r2SCAN meta-GGA predicts that a neutral gallium-site vacancy (VGa) in Al4Ga3P7 (space group R3) (28-atom supercell, referenced to the pure elements) has a defect formation energy of 4.93 eV.

r2SCAN+rVV10 gives a neutral tin antisite on the sulfur site (SnS) (site 3 of 3) in SnPb4S3Se2 (space group Imm2) (30-atom supercell, referenced to the pure elements) a defect formation energy of 3.10 eV.

HSE06 hybrid DFT predicts that a neutral Ta vacancy (next to 13 Ta and 1 Ti) in Ti2Ta5 (space group I4/mmm) (35-atom cell, Ta-rich) (remark: doubtful: it includes the strain energy of another functional's geometry) has a defect formation energy of 2.05 eV.

HSE06 hybrid DFT predicts that a neutral oxygen-site vacancy (VO) in FeZrBa2O6 (space group I4/mmm) (30-atom supercell, referenced to the pure elements) (remark: doubtful: it includes the strain energy of another functional's geometry) has a defect formation energy of 0.06 eV.

MACE-MPA-0 (machine-learned potential) predicts that a neutral tin antisite on the nickel site (SnNi) in SnNi2Y5 (space group Fmmm) (32-atom supercell, referenced to the pure elements) has a defect formation energy of -0.74 eV.

OFR2 gives a neutral lanthanum-site vacancy (VLa) (15-fold site) in PdLa3 (space group Cmcm) (palladium-rich, 24 atoms/cell) (remark: doubtful: it includes the strain energy of another functional's geometry) a defect formation energy of 1.57 eV.

rev-vdW-DF2 gives a neutral rhodium antisite on the zinc site (RhZn) in ZnRh3Ca2 (space group R-3m) (24-atom supercell, referenced to the pure elements) (remark: doubtful: it includes the strain energy of another functional's geometry) a defect formation energy of 0.09 eV.

HSE06 hybrid DFT gives a neutral yttrium-site vacancy (VY) in CuNiY (space group Pmma) (24-atom supercell, referenced to the pure elements) (remark: doubtful: it includes the strain energy of another functional's geometry) a defect formation energy of 3.69 eV.